{"compound": "Zn replacing Si near the interface of an amorphous SiO2 layer on amorphous InGaZnO4", "system": "5.7 Å into the amorphous SiO2 from interface 2, at a site bonded to 4 O", "method": "HSE06", "remark": "one site in one model; this method missed its lab check", "one third of the trace of the 17O hyperfine tensor A, atom with the most spin, charge state -1 [MHz]": -82.9}
{"compound": "interstitial oxygen near the interface between amorphous Al2O3 and the underlying amorphous In3GaZn2O8", "system": "0.3 Å into the amorphous Al2O3 from interface 1, bonded to 3 Al at charge 0, bonded to 3 Al + 1 In at charge -2", "method": "HSE06", "remark": "one site in one model; the defect moves or rebonds away from this site; its depth differs with its charge; this method missed its lab check", "one third of the trace of the 17O hyperfine tensor A, atom with the most spin, charge state -1 [MHz]": -49.8}
{"compound": "O added to a threefold-coordinated C atom (bonded to three Si) near the interface of SiO2 with the polar surfaces of 4H-SiC", "system": "1.0 Å into the 4H-SiC from interface 2, the C face, (000-1), of 4H-SiC against SiO2", "method": "HSE06", "remark": "one site in one model; this method missed its lab check", "one third of the trace of the 17O hyperfine tensor A, atom with the most spin, charge state 0 [MHz]": -42.1}